Computed values

Task: estimate the r2SCAN result for a Ga atom (bonded to 4 O; 3.45 Å from the defect) at interstitial H (charge -1; as a hydroxyl; nearest metals Ga at 2.3 Å, Ga at 2.8 Å, In at 2.9 Å, Zn at 2.9 Å and In at 3.3 Å) in amorphous oxide with a metal composition of In:Ga:Zn = 2:2:1 (remark: such values missed their lab check; a learned potential made the glass; metals trap two of the electrons, and in HSE06 such forms are almost never as stable as charge +1; includes a lasting rearrangement of the glass; the sign means little, as η is near 1).
Answer: ⁷¹Ga NMR quadrupolar coupling parameter C_Q -17.3 MHz and η (EFG) 0.94

Task: estimate the LAK on r2SCAN geometries result for a Ga atom (bonded to 4 O at 1.82 to 1.89 Å) (the higher in coupling of 2 such) in amorphous InGaZnO4 of low density (5.53 g/cm³) (defect-free, quenched sample 6) (remark: such values missed their lab check; a learned potential made the glass).
Answer: ⁷¹Ga NMR quadrupolar coupling parameter C_Q 13.9 MHz

Q: What does r2SCAN give for a Ga atom (with a share of the trapped electrons; neighbours O at 1.90, 1.95 and 2.06 Å; nearest metal Ga at 2.63 Å; 1.64 Å from the defect) at an O vacancy (charge 0; the missing O was bonded to 2 Ga; nearest metals Ga at 1.3 Å, Ga at 1.6 Å, Ga at 3.0 Å, Ga at 3.5 Å and Ga at 3.7 Å) in a-Ga2O3 (remark: such values missed their lab check; a learned potential made the glass; includes a lasting rearrangement of the glass)?
A: The ⁷¹Ga NMR quadrupolar coupling parameter C_Q is 27.7 MHz and the η (EFG) is 0.84.

Q: What does HSE06 on r2SCAN geometries give for a Ga atom (bonded to 5 O; to 4 O without the defect; 3.90 Å from the defect) at an O vacancy holding one H (charge +1; as H on metal; the missing O was bonded to 3 Ga; nearest metals Ga at 1.7 Å, Ga at 2.0 Å, Ga at 2.2 Å, Ga at 3.5 Å and Ga at 3.5 Å) in amorphous oxide with a metal composition of In:Ga:Zn = 1:3:2 (remark: such values missed their lab check; a learned potential made the glass; the sign means little, as η is near 1)?
A: The ⁷¹Ga NMR quadrupolar coupling parameter C_Q is 25.7 MHz.

Task: estimate the LAK on r2SCAN geometries result for a Ga atom (bonded to 4 O; 3.56 Å from the defect) (the lower in coupling of 2 such) at an O vacancy holding one H (charge +1; as H on metal; the missing O was bonded to 1 In and 2 Ga; nearest metals Ga at 2.1 Å, Ga at 2.4 Å, In at 2.7 Å, Zn at 3.2 Å and Zn at 3.2 Å) in amorphous oxide with a metal composition of In:Ga:Zn = 2:1:2 (remark: such values missed their lab check; a learned potential made the glass).
Answer: ⁷¹Ga NMR quadrupolar coupling parameter C_Q -18.7 MHz

Q: What does r2SCAN give for a Ga atom (bonded to 5 O at 1.83 to 2.22 Å) in amorphous In-Ga oxide (In:Ga = 1:1) (defect-free, quenched sample 2) (remark: such values missed their lab check; a learned potential made the glass)?
A: The ⁷¹Ga NMR quadrupolar coupling parameter C_Q is 15.1 MHz and the η (EFG) is 0.78.

Q: What does r2SCAN give for a Ga atom (bonded to 4 O; 2.61 Å from the defect) at an O vacancy holding two H (charge 0; as two H on metals; the missing O was bonded to 2 Ga and 1 Zn; nearest metals Ga at 1.9 Å, Zn at 1.9 Å, Ga at 2.2 Å, Ga at 2.8 Å and In at 3.6 Å) in amorphous In-Ga-Zn oxide (In:Ga:Zn = 2:1:1) (remark: such values missed their lab check; a learned potential made the glass; includes a lasting rearrangement of the glass; the sign means little, as η is near 1)?
A: The ⁷¹Ga NMR quadrupolar coupling parameter C_Q is 15.7 MHz and the η (EFG) is 0.93.

Q: What does r2SCAN give for a Ga atom (bonded to 4 O; 2.59 Å from the defect) at an O vacancy (charge +2; the missing O was bonded to 2 In and 1 Ga; nearest metals In at 2.3 Å, In at 2.4 Å, Ga at 2.6 Å, Zn at 3.4 Å and Ga at 3.5 Å) in amorphous oxide with a metal composition of In:Ga:Zn = 3:1:2 (remark: such values missed their lab check; a learned potential made the glass)?
A: The ⁷¹Ga NMR quadrupolar coupling parameter C_Q is -18.9 MHz and the η (EFG) is 0.88.